First-principles data

Q: What does r²SCAN give for NaKS in F-43m?
A: The E_f is -1.2 eV/atom.

Task: estimate the r²SCAN result for Sc2Nb2SnGe in Imma.
Answer: E_f -0.6 eV/atom

Q: What does PBEsol give for Li1 Ni1 Rh1 Sc1 in F4̄3m?
A: The E_f is -0.4 eV/atom.

Q: What does rev-vdW-DF2 give for P1 Sn1 in R3m?
A: The E_f is 0.0 eV/atom.

Q: What does LDA give for O6 Pb2 Ti1 Zr1 in Cm?
A: The E_f is -2.7 eV/atom.

Task: estimate the r²SCAN result for Ba10 Ga1 In1 in I4/mmm.
Answer: E_f -0.1 eV/atom

Q: What does PET-MAD-S 1.6 (machine-learned potential) give for Nb1 V4 in R3̄m?
A: The E_f is 0.0 eV/atom.

Task: estimate the PBEsol result for N2 Ti3 in R3m (remark: doubtful: two programs disagree under PBEsol).
Answer: E_f -1.6 eV/atom